DFT results

Crystal  Case  Method  Result
chlorine-terminated Si(001)-2×1 surface  reaction GeH2(g) + Cl* → GeH2Cl* (insertion in a surface bond) at a surface Si atom, lateral cell area of 2.36 nm²  r²SCAN+rVV10  transition-state interatomic distance of the Ge–Si bond made in the reaction 2.82 angstrom; transition-state interatomic distance of the Ge–Cl bond made in the reaction 2.50 angstrom; R(Si-Cl) in the transition-state geometry, bond broken 2.18 angstrom; lower bound on the TS imaginary frequency 39 cm^-1
clean Si(001)-2×1 with a single Ga atom at the nearest non-bonded equivalent surface site  reaction GeH4(g) → GeH3* + H* (dissociative adsorption) at the two atoms of one dimer (bare Si and bare Si), lateral cell area of 2.36 nm²  r²SCAN+rVV10  transition-state interatomic distance of the Ge–Si bond made in the reaction 2.99 angstrom; transition-state interatomic distance of the H–Si bond made in the reaction 1.60 angstrom; R(Ge-H) in the transition-state geometry, bond broken 1.80 angstrom; lower bound on the TS imaginary frequency 235 cm^-1